DFT results

Nb4FeP [I422, No. 97], (100) surface plane by r2SCAN => surface energy 2.58 J/m²
Pt2Ge5 [C2/c] by r2SCAN => computed band gap 0.00 eV
zircon gadolinium vanadate by r2SCAN+U => energy of a vacancy of O in a face 4.69 eV
ZrMoN [P4/nmm, No. 129], F_i by r2SCAN (remark: with one N atom pushed out of its site) => volume that one added F atom takes up 7.6 Å³